Crystal, Symmetry, System, Method, Largest host-atom relaxation distance [Å]
monoclinic NbTi₃O₈, "C2/m, #12", "neutral O self-interstitial, 36-atom simulation cell", r2SCAN, 1.060